{"formula": "Ga2SiSe", "sg": "I-42d, tetragonal", "case": "(110) slab, 4.0 Å slab", "xc": "DFT (LDA)", "theoretical electronic band gap [eV]": 1.29}
{"formula": "Rb5AgO2S", "sg": "P4/mmm", "xc": "DFT-HSE06", "theoretical electronic band gap [eV]": 2.56}